First-principles data

When a Si dangling bond (backed by two Si and one O) with added H near the interface of SiO2 on Si0.75Ge0.25(001) strained to Si (0.8 Å into the Si0.75Ge0.25 from interface 2) is calculated with HSE06 (remark: one site in one model; shallow levels aren't counted; a lower structure may be missing), the stable charge from the valence band maximum to the conduction band minimum of Si0.75Ge0.25 is 0.00 e.